{"formula": "m-ZrO2", "case": "Ga incorporated on the Zr sublattice, charge +1, spin 1, about C1 symmetry, nucleus: O with 2 Zr at 2.06 to 2.11 Å and 1 O at 2.32 Å, 3.04 Å from the atom with the most spin", "xc": "HSE06", "remark": "a lower, rearranged state exists", "isotropic ¹⁷O HFCC [MHz]": -22.6, "anisotropic ¹⁷O hyperfine coupling constant b (A∥ = a + 2b) [MHz]": -53.9, "quadrupolar coupling constant χ of oxygen-17 [MHz]": -12.3, "nuclear quadrupole coupling asymmetry η": 0.24, "N↑ − N↓ in the atom's Voronoi cell [electrons]": 0.697, "s-projected spin magnetization within the atom's PAW sphere [electrons]": 0.011}
{"formula": "TiSi", "sg": "Pnma", "case": "interstitial Br, most stable site, Br taken from HBr with release of H2", "xc": "PBEsol on rescaled r2SCAN geometries", "remark": "not checked against measurements; the lowest interstitial has a host atom off its site, which may take a high barrier to reach; in the undisturbed crystal it would dissolve less, bind to vacancies more strongly and perhaps move faster; the small cell strains the interstitial, raising its energy", "solution energy without ZPE correction [eV]": 6.50, "ZPE-corrected solution energy (ZPE from r2SCAN) [eV]": 6.51}
{"formula": "Ru", "sg": "P63/mmc", "case": "Mn-Mn pair (Mn on Ru's site), 96-site supercell", "xc": "r2SCAN", "pair separation r(Mn–Mn) for the most stable structure identified [Å]": 2.67}
{"formula": "O-deficient orthorhombic Pca2_1 ZrO2 with uncompensated vacancies on 1.56% of the O sites", "case": "biaxially strained (-2%) (111) film, Zr32O63 cell, single-domain reversal with O anions crossing the cation planes, through the Pbcm structure", "xc": "HSE06 on r2SCAN+rVV10 geometries", "calculated energy gap (at the transition state) [eV]": 2.62}
{"formula": "the reaction MoH2Cp2* → MoHCp2* + H* on Si-terminated tetragonal MoSi2(112) precovered with 4.8 I per nm²", "case": "1.65 nm² cell", "xc": "optB88-vdW//rev-vdW-DF2", "remark": "the same calculation in rev-vdW-DF2 missed its lab check on clean surfaces' barriers; the surface itself rearranges; the layer rearranges into a higher form than its reference, and a lower one may exist", "barrier height from the adsorbed reactant to the transition state [eV]": 0.59}
{"formula": "decomposition of adsorbed SiHF to adsorbed SiH and adsorbed F on silicon-terminated HfSi(210) (indexed with b < c < a)", "xc": "r2SCAN+rVV10//rev-vdW-DF2", "remark": "not checked against measurements", "ΔE_rxn (species adsorbed separately) [eV]": -0.14}
{"formula": "hexagonal Co", "sg": "P6_3/mmc", "case": "unsupported (0001) film with a thickness of 0.79 nm, made, 4 atomic layers thick, top surface covered by an ordered hydrogen overlayer at 9.6 atoms nm⁻², T = 300 K, current ∥ [1-100]", "xc": "PBEsol", "remark": "not checked against measurements", "ballistic conductance per unit width [G₀/nm]": 12.2, "Sharvin conductance per unit cross section GSh/A [×10¹⁵ S/m²]": 1.19, "ballistic G/A as a fraction of the bulk value": 1.10, "conductivity ratio σ/σ_bulk assuming equal, constant relaxation times": 1.02, "majority-spin fraction of the ballistic conductance [%]": 44}
{"formula": "trigonal Ni2Al3", "sg": "P-3m1", "case": "unsupported (11-20) film with a thickness of 1.2 nm, made, number of atomic layers: 6, T: 300 K, transport axis: [1-100]", "xc": "r2SCAN", "remark": "not checked against measurements", "ballistic conductance per unit width at E − EF = -0.2 eV [G₀/nm]": 9.24, "ballistic conductance per unit width at E − EF = -0.1 eV [G₀/nm]": 8.47, "ballistic conductance per unit width at E − EF = +0.1 eV [G₀/nm]": 8.63, "ballistic conductance per unit width at E − EF = +0.2 eV [G₀/nm]": 9.40}